According to r²SCAN ΔSCF on r²SCAN+rVV10 geometries, a surface Ir atom (bonded to 9 Ir, and to Se of the adsorbate; 0.1 Å above the adsorbate-free surface's top heavy atom) beside intact adsorbed H2Se on bare Ir(111) surface (adsorbed at an areal density of 0.98/nm²) (remark: its lab check passed, but had no case like this; at best metastable, as a reacted form is lower) has an Ir 4f7/2 core-level binding energy (CLBE, Fermi-level reference, aligned to one measured peak) of 60.65 eV, an Ir 4f7/2 binding energy shift relative to the substrate peak of -0.16 eV, an initial-state contribution to the Ir 4f7/2 core-level shift relative to the substrate peak of -0.31 eV and a final-state contribution to the Ir 4f7/2 core-level shift relative to the substrate peak of 0.15 eV.